DFT (PBEsol) predicts that a neutral H interstitial in MgAgF4 (space group P21/c) (24-atom cell, from the pure elements) has a ΔE_f of -1.65 eV.
optPBE-vdW gives a neutral palladium vacancy (V(Pd)) in PdNi₂Ge₂Si (space group P4mm) (24-atom cell, from the pure elements) (remark: doubtful: it includes the strain energy of another functional's geometry) a ΔE_f of 0.97 eV.
SevenNet-0 (machine-learned potential) gives a neutral gallium antisite on the scandium site (Ga(Sc)) in Sc₃GaO (space group Pm3̄m) (40-atom cell, from the pure elements) a ΔE_f of 1.11 eV.
DFT (PBEsol) gives a neutral aluminum antisite on the gallium site (Al(Ga)) (site 3 of 4) in Ga₂AlN₂As (space group Pm) (24-atom cell, from the pure elements) a ΔE_f of -0.99 eV.
DFT (r2SCAN) gives a neutral sulfur self-interstitial (Sᵢ) in Li₂CoGeS₄ (space group Pc) (32-atom cell, from the pure elements) a ΔE_f of 1.77 eV.
PET-OMat-S (machine-learned potential) predicts that a neutral Ni vacancy in Zr4NiSn (space group P4/mcc) (24-atom cell, from the pure elements) has a ΔE_f of 1.86 eV.
DFT (PBEsol) gives a neutral Y vacancy (site 1 of 2) in Y2ScInN4 (space group C2/m) (32-atom cell, from the pure elements) (remark: doubtful) a ΔE_f of 9.23 eV.
DFT (r2SCAN) gives a neutral magnesium vacancy (V(Mg)) (next to 4 Mg and 12 Zn) in CaMg₃Zn₈ (space group Cm) (36-atom cell, from the pure elements) a ΔE_f of 1.00 eV.
PET-OMat-S (machine-learned potential) predicts that a neutral antimony vacancy (V(Sb)) in BaCaSb (space group P4/nmm) (24-atom cell, from the pure elements) has a ΔE_f of 3.29 eV.
MACE-MPA-0 (machine-learned potential) predicts that a neutral iridium vacancy (V(Ir)) (site 1 of 2) in RuIr₂Co (space group I4̄m2) (32-atom cell, from the pure elements) has a ΔE_f of 2.63 eV.
BEEF-vdW gives a neutral ruthenium vacancy (V(Ru)) in NbRu₂Cu (space group P4/mmm) (32-atom cell, from the pure elements) (remark: doubtful: it includes the strain energy of another functional's geometry) a ΔE_f of 1.32 eV.
N12 gives a neutral Ge vacancy (site 4 of 4) in Ge2Si (space group C2) (24-atom cell, Si-rich) (remark: doubtful: it includes the strain energy of another functional's geometry) a ΔE_f of 2.67 eV.
DFT (PBEsol) gives a neutral nitrogen vacancy (V(N)) (site 6 of 6) in Sc₃In₂GaN₆ (space group Amm2) (24-atom cell, from the pure elements) a ΔE_f of 2.73 eV.
DFT (PBEsol) predicts that a neutral magnesium vacancy (V(Mg)) in MgZr₃N (space group Pm3̄m) (35-atom cell, from the pure elements) has a ΔE_f of 2.83 eV.
DFT (r2SCAN) predicts that a neutral lithium antisite on the molybdenum site (Li(Mo)) in O3-LiMoO₂ (28-atom cell, from the pure elements) has a ΔE_f of -3.23 eV.
hybrid DFT (HSE06) gives neutral interstitial hydrogen (Hᵢ) in Sc₆Sn₂O (space group P3̄m1) (27-atom cell, from the pure elements) (remark: doubtful: it includes the strain energy of another functional's geometry) a ΔE_f of -0.64 eV.
AM05 gives a neutral selenium vacancy (V(Se)) (next to 2 Cd, 1 Mg and 1 Zn) in MgCdZnSe₃ (space group Cm) (36-atom cell, from the pure elements) (remark: doubtful: it includes the strain energy of another functional's geometry) a ΔE_f of 2.87 eV.
hybrid DFT (HSE06) predicts that a neutral Cu vacancy in BaMgCu (space group P4/nmm) (24-atom cell, from the pure elements) (remark: doubtful: it includes the strain energy of another functional's geometry) has a ΔE_f of 0.34 eV.
hybrid DFT (HSE06) gives neutral interstitial lithium (Liᵢ) in ordered Sc₀.₅In₀.₅N (space group Pmmm) (24-atom cell, from the pure elements) (remark: doubtful: it includes the strain energy of another functional's geometry) a ΔE_f of 2.73 eV.
DFT (PBEsol) predicts that a neutral selenium vacancy (V(Se)) (site 1 of 3) in a sheet of Hf₃TiS₅Se₃ (36-atom cell, from the pure elements) has a ΔE_f of 2.01 eV.
DFT (r2SCAN) predicts that a neutral boron vacancy (V(B)) in Ca₂IrB (space group R3m) (28-atom cell, from the pure elements) has a ΔE_f of 1.32 eV.
GAM gives a neutral selenium self-interstitial (Seᵢ) in Ca₂Al₂Se₅ (space group P3̄m1) (36-atom cell, from the pure elements) (remark: doubtful: it includes the strain energy of another functional's geometry) a ΔE_f of 1.91 eV.
DFT (PBEsol) predicts that neutral interstitial hydrogen (Hᵢ) in YRhGe (space group Pnma) (24-atom cell, from the pure elements) has a ΔE_f of -0.26 eV.
hybrid DFT (HSE06) predicts that a neutral carbon vacancy (V(C)) (next to 6 Ta) in Zr₂Ta₂MoC₅ (space group C2/m) (30-atom cell, from the pure elements) (remark: doubtful: it includes the strain energy of another functional's geometry) has a ΔE_f of 0.37 eV.
DFT (r2SCAN) predicts that a neutral iridium antisite on the gallium site (Ir(Ga)) (12-fold site) in ZrIrGa₅ (space group P4/mmm) (28-atom cell, from the pure elements) has a ΔE_f of -2.03 eV.
r²SCAN+SOC predicts that neutral interstitial hydrogen (Hᵢ) in CaIrSn₃ (space group I4mm) (25-atom cell, from the pure elements) (remark: doubtful: it includes the strain energy of another functional's geometry) has a ΔE_f of -0.04 eV.
OFR2 gives a neutral aluminum vacancy (V(Al)) (site 1 of 2) in GaAl₄Se₇ (space group Pmn2₁) (24-atom cell, from the pure elements) (remark: doubtful: it includes the strain energy of another functional's geometry) a ΔE_f of 3.00 eV.
r²SCAN+SOC predicts that neutral interstitial nitrogen (Nᵢ) in KBaTa₂O₆ (space group Fm3̄m) (30-atom cell, from the pure elements) (remark: doubtful: it includes the strain energy of another functional's geometry) has a ΔE_f of 3.22 eV.
DFT (r2SCAN) gives a neutral Ni interstitial in La2Ni3Zn5 (space group P-4m2) (30-atom cell, from the pure elements) a ΔE_f of 0.24 eV.
PET-MAD-S 1.6+D3(BJ) (machine-learned potential) predicts that a neutral gallium antisite on the indium site (Ga(In)) in In₂GaAl₃Sb₆ (space group Pmm2) (48-atom cell, from the pure elements) has a ΔE_f of -0.04 eV.
hybrid DFT (HSE06) predicts that a neutral cadmium vacancy (V(Cd)) (site 4 of 4) in ordered Cd₀.₈₇₅Zn₀.₁₂₅S (space group Imm2) (32-atom cell, from the pure elements) (remark: doubtful: it includes the strain energy of another functional's geometry) has a ΔE_f of 3.85 eV.
TM gives a neutral aluminum antisite on the zinc site (Al(Zn)) in Ti₂ZnAl (space group P4/mmm) (32-atom cell, from the pure elements) (remark: doubtful: it includes the strain energy of another functional's geometry) a ΔE_f of -0.37 eV.